{"formula": "N(CH3)3* on AlF-precovered Rh(111), 11.9 AlF nm⁻²", "case": "surface cell area 1.01 nm²", "xc": "rev-vdW-DF2", "remark": "the search may have missed a lower arrangement of the layer", "d(C–N) in the adsorbate [angstrom]": 1.46}
{"formula": "TiH(N(CH3)2)2Cl adsorbed on Al-terminated Al3Ti(110)", "xc": "rev-vdW-DF2", "d(C–N) in the adsorbate [angstrom]": 1.48, "d(Ti–Cl) in the adsorbate [angstrom]": 2.42, "d(Ti–H) in the adsorbate [angstrom]": 1.86}